Simulation summary

V4In2CN (#164) by r2SCAN meta-GGA => bulk modulus 165 GPa
MgNi4Ga3 (#166) by HSE06 hybrid DFT => electronic density of states near the Fermi level (within about 0.4 eV) 0.295 states/eV per atom